compound & symmetry & case & functional & result & observed \\
\hline
FeAl & No. 123 & double counting: fixed, kelvin: 600 & r2SCAN+DMFT at 600 K with a fixed double counting & minimum of the magnetic-ion character at the VBM and at the CBM (DMFT, 0 if gapless or if the gap is set by a wide band) 0.00 % & - \\
Hf$_9$W$_4$S & No. 194 & - & r2SCAN & bulk modulus 143 GPa & - \\
icosahedral boron arsenide (B$_6$As) & - & - & r2SCAN+rVV10 & ΔE$_f$ -0.21 eV per atom & - \\
PtCuBe2 & Fm-3m & temperature: 1600 & PET-MAD & thermal expansion anisotropy (α$_{max}$ − α$_{min}$ along the cell axes) from 300 K to 1600 K in MD with a universal potential 0.0 ppm/K & - \\
Lu$_2$Mn$_3$O$_7$ & No. 58 & - & r2SCAN & ΔE$_f$ -2.83 eV per atom & - \\
LaAuO$_2$ & No. 166 & - & HSE06 with spin-orbit coupling where it matters, over all directions & average electron effective mass 0.43 m0 & - \\
3R-MoSe$_2$ & - & - & r2SCAN & ion-clamped dielectric constant (r²SCAN) 12.96 & MoSe2 (2H, P63/mmc): electronic permittivity = 17.1 (in the basal plane, infrared reflectivity) \\
BaAg$_2$TiS$_4$(101) surface & No. 23 & - & r2SCAN+rVV10 & surface energy 0.57 J/m^2 & - \\
Pt$_3$CuAg$_5$ & No. 44 & - & r2SCAN+rVV10 & computed band gap E$_g$ 0.00 eV & - \\
Cu$_2$MgGeO$_4$ & No. 10 & - & HSE06 & computed E$_g$ (direct) 2.57 eV; computed band gap in the presence of spin-orbit coupling 2.45 eV; crystal density 5.47 g/cc; energy above the convex hull of competing phases 18 meV/atom & - \\
MgCuAs & No. 216 & - & r2SCAN & total magnetic moment per atom 0.00 μB/atom & - \\
alpha-Na$_2$S$_2$ & - & - & r2SCAN+rVV10 & crystal density 2.10 g/cc; cohesive energy per atom 3.12 eV per atom & density = 2.01 g/cm³ (α, Na2O2 type) \\
ThPd$_6$Sn & No. 225 & - & r2SCAN & total magnetic moment per atom 0.00 μB/atom & - \\
Na$_8$Si$_7$O$_{18}$ & No. 166 & - & r2SCAN & V/N 11.1 Å³ per atom & - \\
TaCoAl & No. 74 & - & r2SCAN & V/N 13.9 Å³ per atom & - \\
Ba$_2$LuAgO$_3$Te & No. 129 & - & SCAN & crystal density 7.31 g/cc & - \\